First-principles data

At the optB88-vdW on rev-vdW-DF2 geometries level, an ordered monolayer of the phosphonic acid C18H39O3P (R-PO(OH)2 → RPO3H* + H*, R = octadecyl, H* on a surface anion) on rutile GeO2, clean (110) surface (remark: not checked against measurements; sensitive to the slab's thickness; a small difference, which magnifies errors; at one density or more, not every molecule is bonded to the surface; at one density or more, protons moved, so the layer isn't quite the equation's product) shows a differential reaction energy per molecule from 3.74 to 4.20 molecules/nm² (negative = favorable) of -2.8 eV.
According to r2SCAN+rVV10 on rev-vdW-DF2 geometries, an ordered monolayer of the phosphonic acid C10H6F17O3P (R-PO(OH)2 → RPO3H* + H*, R = 1H,1H,2H,2H-perfluorodecyl, H* on a surface anion) on clean wurtzite ZnO(10-10) (remark: not checked against measurements; a small difference, which magnifies errors) has a differential reaction energy per molecule from 1.99 to 2.39 molecules/nm² (negative = favorable) of -4.8 eV and a differential reaction energy per molecule from 2.39 to 2.98 molecules/nm² (negative = favorable) of -4.5 eV.
At the r2SCAN+rVV10 on rev-vdW-DF2 geometries level, an ordered monolayer of the phosphonic acid C2H7O3P (R-PO(OH)2 → RPO3H* + ½ H2, R = ethyl) on pristine Au(111) (remark: not checked against measurements; without the herringbone reconstruction; a small difference, which magnifies errors) shows a differential reaction energy per molecule from 3.43 to 3.92 molecules/nm² (negative = favorable) of -0.8 eV and a differential reaction energy per molecule from 3.92 to 4.58 molecules/nm² (negative = favorable) of -0.8 eV.
According to optB88-vdW on rev-vdW-DF2 geometries, an ordered monolayer of the carboxylic acid C13H26O2 (R-COOH → RCOO* + ½ H2, R = dodecyl) on pristine Ta(110) (remark: not checked against measurements; a small difference, which magnifies errors; at one density or more, a carboxylate has bent over, and binds through its carbon too) has a differential reaction energy per molecule from 3.72 to 4.35 molecules/nm² (negative = favorable) of -3.4 eV and a differential reaction energy per molecule from 4.35 to 5.21 molecules/nm² (negative = favorable) of -3.5 eV.
According to rev-vdW-DF2, an ordered monolayer of the sulfonic acid C12H26O3S (R-SO3H → RSO3* + ½ H2, R = dodecyl) on bare NiAl(110) (remark: not checked against measurements; a small difference, which magnifies errors) has a differential reaction energy per molecule from 3.46 to 4.33 molecules/nm² (negative = favorable) of -2.8 eV.
According to BEEF-vdW on rev-vdW-DF2 geometries, an ordered monolayer of the phosphonic acid C18H39O3P (R-PO(OH)2 → RPO3H* + H*, R = octadecyl, H* on a surface anion) on bare β-Ga2O3(010) (remark: not checked against measurements; the uncoated surface has a lower, rebuilt form; a small difference, which magnifies errors; at one density or more, protons moved, so the layer isn't quite the equation's product; at one density or more, includes a rearrangement of the surface) has a differential reaction energy per molecule from 1.46 to 2.91 molecules/nm² (negative = favorable) of -3.8 eV and a differential reaction energy per molecule from 2.91 to 4.37 molecules/nm² (negative = favorable) of -3.0 eV.
According to r2SCAN+rVV10 on rev-vdW-DF2 geometries, an ordered monolayer of the thiol C8H18S (R-SH → RS* + ½ H2, R = octyl) on bare RuAl(110) (remark: not checked against measurements; r2SCAN+rVV10's magnetism here may be an artefact; a small difference, which magnifies errors) has a differential reaction energy per molecule from 3.19 to 3.99 molecules/nm² (negative = favorable) of -3.0 eV and a differential reaction energy per molecule from 3.99 to 5.32 molecules/nm² (negative = favorable) of -1.9 eV.
According to rev-vdW-DF2, an ordered monolayer of the thiol C11H25NS (R-SH → RS* + ½ H2, R = 11-aminoundecyl) on pristine Cu(100) (remark: not checked against measurements; without the metal adatoms that real thiolates bind; a small difference, which magnifies errors) has a differential reaction energy per molecule from 3.94 to 4.51 molecules/nm² (negative = favorable) of -2.3 eV and a differential reaction energy per molecule from 4.51 to 5.26 molecules/nm² (negative = favorable) of -2.4 eV.